[r²SCAN+U] tetragonal barium cobalt niobium oxide (BaCo2Nb2O8) in I41/acd, no. 142: bulk modulus = 80 GPa
[r²SCAN+rVV10] tetragonal lead yttrium oxide (PbY2O2) in I4/mmm, no. 139: calculated band-gap energy = 0.00 eV